Computed values

N12 run on La8AgCu2 [C2/m], (010) surface, 7.7 Å film finished: N(E) within ~0.2 eV of EF = 1.671 states/eV per atom
DFT-LDA run on FeCoSi, (010) film, about 7 Å thick, with Hf for the outermost Co finished: N(E) within ~0.2 eV of EF = 0.898 states/eV per atom, near-EF spin polarization = -23.03 %, maximum local spin moment = 1.747 μB
WC run on YScIrZn, (110) surface slab, ~10 Å thick finished: N(E) within ~0.2 eV of EF = 0.805 states/eV per atom
DFT (r2SCAN) run on tetragonal UMn₄P₂ [P4₂/mnm, tetragonal], (1 0 0) face, 10.4 Å slab (remark: doubtful: the cells may be in different spin or electronic states, so their differences needn't come from the stated change) finished: N(E) within ~0.2 eV of EF = 1.403 states/eV per atom
hybrid DFT (HSE06) run on Lu2Au2Sn [P42/mnm], (100) surface, 11.6 Å film finished: N(E) within ~0.2 eV of EF = 0.491 states/eV per atom
PBEsol+D3(BJ) run on In3Ga2Sn2 [C2/m], (100) surface, 15.3 Å film (remark: doubtful) finished: N(E) within ~0.2 eV of EF = 0.397 states/eV per atom
hybrid DFT (HSE06) run on tetragonal Sc₂CoSi₂ [P4/mbm, tetragonal] finished: N(E) within ~0.2 eV of EF = 0.512 states/eV per atom
DFT (r2SCAN) run on tetragonal Ru₂NiAl₃ [P4/mmm, tetragonal], (1 1 0) face, 4.2 Å slab finished: N(E) within ~0.2 eV of EF = 0.849 states/eV per atom